Computed values

GeHf2SiSb2 (space group P-4m2) | r2SCAN meta-GGA | electron-phonon resistivity at 300 K: 21.5 μΩ cm